Compound	Space group	Theory	Eb^BSE (lowest singlet exciton) [eV]	ΔEST [meV]	Oscillator strength f of the lowest-energy bright exciton, maximized over light polarization [per nm³]	First bright exciton's total oscillator strength [per nm³]	Offset above S1 of the lowest singlet exciton that is not optically dark [meV]	First bright exciton energy above S1 [meV]
MgKHF2	P63/mmc, no. 194	the Bethe-Salpeter equation (on r2SCAN's bands)	1.237	495.4	10.5	7.01	249	249